Calculated properties

TM predicts that NaAg2BiBrCl5 (P1) has an electron effective mass of 1.05 electron masses.

r2SCAN predicts that Mg3Zn4Te7 (R3m) has an electron effective mass of 0.14 electron masses.

r2SCAN predicts that RbCsSeF₆ (#156) has an electron effective mass of 1.78 electron masses.

WC predicts that ordered LiBa₀.₅Sr₀.₅As (#164) has an electron effective mass of 0.43 electron masses.

PBEsol predicts that RbMg4SbBi2 (P4/mmm) (remark: doubtful) has an electron effective mass of 0.12 electron masses.

r2SCAN gives ZnSiO₃ (#38) an electron effective mass of 0.43 electron masses.

rSCAN predicts that Li₂SiSSe₂ (#36) has an electron effective mass of 0.56 electron masses.

r2SCAN predicts that ordered Ga₀.₅Sc₀.₅YN₂ (#8) has an electron effective mass of 0.35 electron masses.

r2SCAN gives ordered CdMnSe₀.₅Te₁.₅ (#156) (remark: not the ground state) an electron effective mass of 0.11 electron masses.

PBEsol predicts that OsThH₆ (#166) has an electron effective mass of 0.65 electron masses.

rVV10 gives TiLi₂I₆ (#148) (remark: doubtful) an electron effective mass of 1.70 electron masses.

r2SCAN+SOC gives AcLaLi₄K₂As₄ (#12) (remark: doubtful) an electron effective mass of 0.77 electron masses.

r2SCAN+D3(BJ) gives Te4AsP3Cl4 (P3m1) (remark: doubtful: it relaxed to a cell whose proportions differ from the given one's by over 8%) an electron effective mass of 0.23 electron masses.

r2SCAN+D3(BJ)-ATM gives PtHfBa₂O₆ (#225) (remark: doubtful) an electron effective mass of 0.47 electron masses.

vdW-DF2 gives PtSrBaO₃ (#12) (remark: doubtful) an electron effective mass of 0.42 electron masses.

HSE12s gives SnCdAgCuSTe₃ (#1) an electron effective mass of 0.10 electron masses.

PBEsol gives PbZrBa₂O₆ (#225) an electron effective mass of 0.37 electron masses.

SG4 gives ordered Ac₂NOBr₀.₅Cl₀.₅ (#8) an electron effective mass of 0.31 electron masses.

rMGGAC gives HgCdBeS₃ (#156) an electron effective mass of 0.22 electron masses.

TASK predicts that Au₂SrSiS₃Se (#1) has an electron effective mass of 0.33 electron masses.

HSE06 gives Hg₅MgS₃Se₃ (#156) an electron effective mass of 0.05 electron masses.

TASK predicts that ordered Cd₀.₅Zn₀.₅Se₀.₂₅Te₀.₇₅ (#160) has an electron effective mass of 0.17 electron masses.

LDA gives HgAgPO₄ (#7) an electron effective mass of 0.52 electron masses.

HISS predicts that BiOsBa₂O₆ (#148) (remark: not the ground state) has an electron effective mass of 0.62 electron masses.

rVV10 gives Sn₃S₅Se (#8) (remark: doubtful) an electron effective mass of 0.36 electron masses.

GLLB-SC predicts that TlScGeI₆ (#149) has an electron effective mass of 2.40 electron masses.

mBEEF gives ordered In₀.₅Al₀.₅As₀.₇₅Sb₀.₂₅ (#38) (remark: doubtful: the gap is so narrow that the bands may be inverted) an electron effective mass of 0.07 electron masses.

r2SCAN gives ordered Mo₀.₂₅W₀.₇₅N₂ (#187) (remark: doubtful) an electron effective mass of 0.79 electron masses.

PBEsol gives In₂AgLi₃Cl₆ (#5) an electron effective mass of 0.59 electron masses.

PBEsol+D3(BJ)-ATM predicts that CsVF3 (Pm-3m) (remark: doubtful) has an electron effective mass of 1.54 electron masses.

HSE06 predicts that In2Ga5P4As3 (Cm) has an electron effective mass of 0.08 electron masses.

optB88-vdW gives PbSrCl₄ (#123) an electron effective mass of 0.44 electron masses.